First-principles data

With r2SCAN, we obtain for Co7Pd [P4/mmm, #123] a net magnetic moment μ of 1.74 μB/atom.
Calculations on CaMn7O12 [Im-3] with r2SCAN yield a largest site-resolved magnetic moment of 3.37 μB, a μ0M of 1.58 T and a Fermi-level spin polarization magnitude of 100 %.
With r2SCAN+U, we obtain for Fe2Li5O8 [P2, #3] a largest site-resolved magnetic moment of 2.51 μB, a μ0M of 0.00 T and an E(lowest non-FM order) − E(FM) of -18.8 meV per magnetic atom.
With r2SCAN, we obtain for the (112) surface of D022 VPt3 [I4/mmm] a γ_surf of 1.90 J m-2.
With HSE06, we obtain for KTaS2 [P63/mmc] a theoretical band gap of 1.25 eV.
Calculations on InNaSn3 [P2/m, #10] with r2SCAN yield a ρ of 5.02 g cm⁻³, a cohesive energy of 2.75 eV atom⁻¹ and a density of states at the Fermi energy of 0.03 per eV per atom.
With r2SCAN, we obtain for AgF6Nb [P4_2/mcm, #132] a theoretical band gap of 3.25 eV.
Calculations on F6NiTi [R-3, #148] with r2SCAN+U+rVV10 yield a net magnetic moment μ of 0.00 μB/atom.
Calculations on B4Co2EuOs2 [P-4, #81] with PBE yield a formation energy of -0.38 eV atom⁻¹.
Calculations on F6FeLiPd [P-42_1m, #113] with r2SCAN+U yield a ρ of 4.35 g cm⁻³ and a decomposition energy (negative if stable) of 29 meV per atom.
With PBE, we obtain for GeRhTa [Pnma, #62] a formation energy of -0.54 eV atom⁻¹.
With r2SCAN+rVV10, we obtain for NaTiF5 [P21/m] a shear modulus of elasticity of 19.9 GPa and a modulus of elasticity in tension of 50 GPa.